Q: What does HSE06 hybrid DFT give for the Cᵢ× defect in trigonal PtScZn (P31m, No. 157) (27-atom cell, from the pure elements) (remark: doubtful: it includes the strain energy of another functional's geometry)?
A: The formation energy is 1.68 eV.